Computed values

A sheet of ZrSnS4 in C2/m (2 layers) was studied in HSE06+D3(BJ), where its mean electron mass equals 0.70 electron masses.
Ba₂CaTaO₆ (barium calcium tantalum oxide) in C2/m, #12 was studied in DFT-PBEsol, where its density of states within about 0.2 eV of the Fermi level equals 0.972 states/eV per atom, its shear modulus (Hill average) equals 40.83 GPa, its Young's modulus (Hill average) equals 109.2 GPa, its Poisson's ratio (Hill average) equals 0.338, its longitudinal speed of sound in a polycrystal equals 5.051 km/s and its transverse speed of sound in a polycrystal equals 2.500 km/s.
CeCs₂I₅Br in Cm, #8 was studied in SOGGA, where its energy of formation equals -1.58 eV per atom.
Within CAM-B3LYP, Ta substituting for Al in rhombohedral LaAlO3 in R-3c (1 in 8) (remark: doubtful: differences from other cells or methods may come from unequal k-meshes, smearings or other settings) is found to have a largest spin moment on one atom of 1.234 μB.
Within MVS, a neutral Ca antisite on the Se site (CaSe) (next to 6 La) in CaLa₃Se₄ (calcium lanthanum selenide) in Pm-3m, #221 (32-atom cell) is found to have a density of states within about 0.4 eV of the Fermi level of 0.461 states/eV per atom.
Ag4Hg2Sn2SeS3Te4 in Cm was studied in DFT-PBEsol, where its energy of formation equals -0.14 eV per atom.
The (10-10) surface of Ba2MgF6 in P-3m1 (14.9 Å film) was studied in optB88-vdW, where its electron affinity equals 1.01 eV.
a cubic GaPu₃(311) slab (6.7 Å film) was studied in DFT-r2SCAN (remark: not the ground state), where its work function equals 2.82 eV.
Within DFT-r2SCAN, a neutral F interstitial (Fᵢ) in BaCaTa₂O₆ (barium calcium tantalum oxide) in P4/mmm, #123 (30-atom cell) is found to have a largest shift of a host atom of 0.381 Å.
An Ag atom occupying an Ir lattice site (AgIr) in Mo-Ir-Al compound MoIr₂Al in P4/mmm, #123 (1 in 16) was studied in DFT-r2SCAN, where its density of states within about 0.4 eV of the Fermi level equals 0.383 states/eV per atom.
Within WC, a Ge atom occupying an As lattice site (GeAs) in InAsS₄ in I-4, #82 (1 in 5) (remark: doubtful: it includes the strain energy of another functional's geometry) is found to have a substitution energy of -0.24 eV.
Within PET-OMat-S (machine-learned potential), the Pt-Ni-Sn compound PtNi₂Sn₄ in R-3m, #166 is found to have an energy of formation of -0.32 eV per atom.